Calculated properties

According to PW91, KCuNb2O6 in R32 (remark: doubtful: it includes the strain energy of another functional's geometry) has an energy of mixing from CuNbO3 and KNbO3 in the R-3c structure of 65.23 meV/atom.